Simulation summary

Task: estimate the harmonic transition-state theory on optB88-vdW//rev-vdW-DF2 result for the reaction MoOCl3* + AlH3* → AlH3Cl* + MoOCl2* on Mo(110) (remark: the same calculation in rev-vdW-DF2 missed its lab check on barriers; a bond is so stretched that an adsorbate may be little more than its pieces; only an estimate, as no saddle converged; further bonds break past the saddle).
Answer: 300 °C reverse rate constant per site at unit coverages, log10(k/s⁻¹) 5.2